Simulation summary

| Formula | Space group | Functional | Result |
|---|---|---|---|
| Bi$_{2}$LaMg | P4/nmm, no. 129 | r²SCAN+rVV10 | calculated density 8.10 g/cm³; energy above the convex hull of competing phases 48 meV/atom; cohesive energy per atom 3.53 eV per atom; total density of states (TDOS) at E$_{F}$ 0.36 per eV per atom |
| Co$_{2}$Er$_{3}$Ge$_{4}$ | C2/m, no. 12 | r2SCAN meta-GGA | calculated density 9.23 g/cm³; energy above the convex hull of competing phases 5 meV/atom; total density of states (TDOS) at E$_{F}$ 0.46 per eV per atom |
| Zr6Mn7 | C2/m | r²SCAN+rVV10 | calculated density 6.76 g/cm³; energy above the convex hull of competing phases 37 meV/atom; cohesive energy per atom 4.73 eV per atom; total density of states (TDOS) at E$_{F}$ 0.84 per eV per atom |
| CuGePS | R3m | r2SCAN meta-GGA | calculated density 4.42 g/cm³; energy above the convex hull of competing phases -13 meV/atom; cohesive energy per atom 3.82 eV per atom |
| Ir$_{2}$Rh$_{7}$ | P$\bar{3}$m1, no. 164 | vdW-DF-cx | calculated density 14.86 g/cm³; energy above the convex hull of competing phases 8 meV/atom; total density of states (TDOS) at E$_{F}$ 1.16 per eV per atom |
| AgCuGeHgS$_{4}$ | I$\bar{4}$, no. 82 | r2SCAN meta-GGA | calculated density 5.55 g/cm³; energy above the convex hull of competing phases 6 meV/atom; cohesive energy per atom 3.20 eV per atom |
| C$_{2}$Sc$_{3}$ | R$\bar{3}$m, no. 166 | r²SCAN+rVV10 | calculated density 3.17 g/cm³; energy above the convex hull of competing phases 52 meV/atom; cohesive energy per atom 6.21 eV per atom; total density of states (TDOS) at E$_{F}$ 0.26 per eV per atom |
| AlIn$_{3}$P$_{4}$ | I$\bar{4}$2m, no. 121 | r2SCAN meta-GGA | calculated density 4.23 g/cm³; energy above the convex hull of competing phases 3 meV/atom; cohesive energy per atom 3.51 eV per atom |